pristine rhodium (111) substrate, C atom (bonded to 3 H and Al) of intact adsorbed AlMe2(OiPr), adsorbed at a surface density of 1.01 × 10¹⁴ per cm² by PBEsol ΔSCF on r²SCAN+rVV10 geometries (remark: not checked against measurements; partly dissociated, with a bond stretched by over 18%; at best metastable, as a reacted form is lower) -> core-level C 1s binding-energy shift (relative to C bonded to 3 H and Al in gaseous AlMe2(OiPr), after adding the adsorbate-free surface's work function) -1.12 eV
amorphous Ga2O3, O vacancy (charge +1; the missing O was bonded to 4 Ga; nearest metals Ga at 1.7 Å, Ga at 2.1 Å, Ga at 2.2 Å, Ga at 2.3 Å and Ga at 3.3 Å) by HSE06 (remark: not checked against measurements; a learned potential made the glass) -> energy relative to the mean of the two neighbouring charge states (positive if this form is never stable) 0.91 eV
amorphous oxide with a metal composition of In:Ga:Zn = 10:1:1, O atom (bonded to 3 In and 1 Ga at 1.89 to 2.33 Å), non-defective cell, melt-quench realization 3 by r²SCAN with semicore states (remark: such values missed their lab check; a learned potential made the glass) -> quadrupole coupling C_Q of ¹⁷O 3.83 MHz
wurtzite AlN co-doped with Zn (8.33% of cation sites) and Zr (8.33% of cation sites), (0001) film, -3% biaxial strain, one Al40Zn4Zr4N48 SQS by PBEsol (remark: not checked against measurements) -> longitudinal sound speed along c at open circuit 9.97 km/s
hydroxyl-covered monoclinic ZrO2(-111) with 4.5 bridged OH groups per nm², band of the O-H stretch of weakly hydrogen-bonded OH bonded to two Zr (one mode per cell) at the reacting site after the step O-H* + MoO2Cl2 → O-MoO2Cl* + HCl, 1.3 nm² surface cell by rev-vdW-DF2 (remark: the product may have lower forms) -> mean length of the stretching bonds 0.980 Å
Si0.5Ge0.5(100)-(2×1) with H-capped dimers (one H per dimer atom) and adsorbed ClF3, coverage 0.82 per nm², reacted: split into Cl (on Si) and 3 × F (on Si), 3 Cl-F bonds opened by ωB97M-V//r²SCAN+rVV10 (remark: not checked against measurements; one random arrangement of the alloy; other products may be lower) -> reactive adsorption energy from the gas (negative if exothermic) -10.65 eV
4H-silicon carbide (P63mc), F-N pair (F_C–N_i), 4H polytype, charge +1, spin 1/2, on the hexagonal site of C, about Cs symmetry, nucleus: Si with 4 C at 1.88 Å, 4.26 Å from the atom with the most spin by HSE06 (remark: a lower, rearranged state exists; the isotropic part lacks core polarization) -> isotropic ²⁹Si hyperfine coupling a -12.5 MHz, axial ²⁹Si hyperfine coupling b (A∥ = a + 2b) -3.96 MHz
amorphous InGaZnO4 generated with a cooling rate of 3 K/ps, O atom (bonded to 2 In and 1 Zn; 1.79 Å from the defect) at interstitial H (charge +1; as a hydroxyl; nearest metals Ga at 2.3 Å, Ga at 2.6 Å, In at 2.8 Å, In at 3.1 Å and In at 3.1 Å) by r2SCAN (remark: such values missed their lab check; a learned potential made the glass) -> quadrupole coupling C_Q of ¹⁷O 2.79 MHz, field-gradient asymmetry η 0.24
electron-induced cleavage of a free Co(CO)(NO)(N2) molecule into neutral Co(CO)(NO), the N2⁺ fragment ion and 2 outgoing electrons by ωB97M-V//ωB97X-D3(BJ) (remark: not checked against measurements; spin-contaminated) -> thermochemical threshold energy at 0 K 16.46 eV
gas-phase reaction SiBr2(CH3)2 → SiBr(CH3)2 + Br by ωB97M(2)//PBE0-D3(BJ) (remark: not checked against measurements) -> reaction enthalpy at 298 K 407.7 kJ/mol
Ni6/Mo(110), not reacted with the substrate by r²SCAN+rVV10 (remark: this method missed its lab check) -> energy of the heaped or upright form less the flat-lying form 1.24 eV
fluorinated monoclinic ZrO2(-111), with 18.0 F per nm², reaction Zr(acac)4* → Zr vacancy + Zr(acac)4(g) at a top Zr atom (originally bonded to already come out onto the surface, 6.4 Å from its site, and has 6 F), in a rebuilt form of the surface, 1.33 nm² cell by ωB97M-V//r²SCAN+rVV10 (remark: not checked against measurements; a state may be metastable; crowded by its periodic images; includes a rearrangement of the surface; the surface has many rebuilt forms, and lower ones may exist; the surface is metastable, as it has a lower form) -> desorption energy of the etch product 3.65 eV
the aqueous conversion of [Y(C2H4NO2)(H2O)6]²⁺ (dodecahedral, singlet, ligand bound by 1 amine N and 1 carboxyl O) to [Y(C2H4NO2)(H2O)7]²⁺ (capped square antiprismatic, singlet, ligand bound by 1 amine N and 1 carboxyl O), balanced by liquid water; ligand, in any protonation state: glycinate by PBE0-D3(BJ)/SMD//B3LYP-D4 with no outer waters (remark: not checked against measurements) -> standard Gibbs energy change at 25 °C 22.5 kJ/mol
amorphous Al2O3 with 7.2 OH/nm², reaction [C6H5N]H* + Hf(NMe2)4 → [C6H5N]Hf(NMe2)3* + HNMe2 (Hf(NMe2)4 = tetrakis(dimethylamido)hafnium) at a full inhibitor layer of aniline (bound by aniline + OH* → C6H6N* + H2O; 4.5 per nm²), less one molecule per cell,, surface cell area 1.11 nm² by ωB97M-V//r²SCAN+rVV10 (remark: not checked against measurements; one patch of a glass that a learned potential made; the slab has a lower form) -> transition-state energy (relative to the separated reactants) 0.78 eV, activation barrier (from the adsorbed state) 1.62 eV, reaction energy (from the separated reactants to the adsorbed products) 0.16 eV, reaction energy (from the separated reactants to the separated products) 0.12 eV
TiSi2 (titanium disilicide) (Fddd), substitutional Mn on the Si site (MnSi) by optB86b-vdW on r²SCAN geometries -> magnetic moment of Mn 2.67 μB
gas-phase reaction e + InCl2(OSiH3) → InCl(OSiH3) + Cl⁺ + 2e by ωB97M-V//ωB97X-D3(BJ) (remark: not checked against measurements) -> thermochemical threshold energy at 0 K 16.69 eV
gas-phase reaction LiH → Li + H by PBE0-D3(BJ) -> Li-H distance to the leaving ligand in the reactant 1.600 Å, total Wiberg-Mayer bond order to the leaving ligand 0.64, relaxed force constant of the bond that breaks 103 N/m, Bader charge on the leaving ligand in the reactant -0.89 e, electronic dissociation energy to unrelaxed fragments 219 kJ/mol
the Σ37 (743)[-111] symmetric tilt grain boundary in CsCl-type RhAl by r2SCAN (remark: may depend on the cell's size) -> shortest Al-Al distance 2.62 Å, shortest Al-Rh distance 2.42 Å, shortest Rh-Rh distance 2.67 Å
Rh_Ti in a-Ti38B25N37, site average by PBEsol on r²SCAN geometries (remark: not checked against measurements; a learned potential made the glass) -> substitution energy (against bulk Rh and bulk Ti) 2.62 eV
Si3N4 (silicon nitride), PKA on the N sublattice, β-Si3N4 type, primary knock-on atom on a 3-fold axis with 3 bonds to Si, simulation cell of 182 atoms at 0 K, initial velocity along [-0.17 -0.01 0.19 -1], at 70° to the vector to a bonded neighbour, aimed 1.2 Å off the N atom 3.8 Å ahead, one run at a recoil energy of 15.7 eV by r²SCAN molecular dynamics -> kinetic energy of the struck atom (at 26.3 fs) 0.54 eV, kinetic energy of the struck atom (at 38.69 fs) 0.32 eV, kinetic energy of the struck atom (at 59.15 fs) 0.60 eV, kinetic energy of the struck atom (at 87.85 fs) 0.05 eV, kinetic energy of the struck atom (at 129.96 fs) 0.38 eV, kinetic energy of the struck atom (at 196.62 fs) 0.02 eV
gas-phase ion-pair formation e⁻ + Se(OMe)2 → Se(OMe)⁻ + OCH3⁺ (rearranged) + e⁻ by ωB97M-V//ωB97X-D3(BJ) (remark: not checked against measurements) -> thermochemical threshold energy at 0 K 7.73 eV
free pair of neutral boron and fluorine atoms, lowest-energy state found, with respect to the isolated atoms by scalar-relativistic ωB97M-V (remark: not checked against measurements) -> interaction energy (0.6 Å apart) 69.23 eV, interaction energy (0.7 Å apart) 31.24 eV, interaction energy (0.8 Å apart) 11.08 eV, interaction energy (0.9 Å apart) 0.616 eV, interaction energy (1 Å apart) -4.608 eV, interaction energy (1.1 Å apart) -7.001 eV
amorphous SiO2 with 4.1 OH/nm², reaction O-H* + O-Ru(C5H5)* → (O)2Ru* + CpH (later ligand exchange; following O-H* + RuCp2 → O-Ru(C5H5)* + CpH; the grafted Ru is bonded to one O and one OH of the surface), 1.45 nm² supercell by HSE06-D3(BJ)//r²SCAN+rVV10 (remark: not checked against measurements; one patch of a glass that a learned potential made) -> reaction energy (to the separated products, at the best site found) 3.36 eV
amorphous oxide with a metal composition of In:Ga:Zn = 5:1:6, Zn atom (bonded to 4 O; 2.78 Å from the defect) at interstitial H (charge +1; as a hydroxyl; nearest metals In at 2.5 Å, In at 2.7 Å, In at 2.7 Å, Zn at 2.8 Å and Zn at 3.0 Å) by HSE06 on r²SCAN geometries (remark: such values missed their lab check; a learned potential made the glass) -> quadrupole coupling C_Q of ⁶⁷Zn 24.3 MHz